{"compound": "Si2O3", "space_group": "P-62c, No. 190", "method": "r2SCAN, of the electrons alone, at long wavelengths", "optical birefringence": 0.047, "RI": 1.623, "experiment": "Si2O3 (phase not stated): refractive index 1.55 (film, at 1000 nm)"}
{"compound": "BaPbW2O8", "space_group": "I-4", "method": "r2SCAN+rVV10", "density [g/cm3]": 7.44, "decomposition energy (negative if stable) [meV per atom]": 6, "cohesive energy Ec [eV per atom]": 6.24}